1. K4CdAsP [R3m]: r2SCAN+rVV10 formation energy referenced to the R-3m phases of K4CdAs2 and K4CdP2 0.893 meV/atom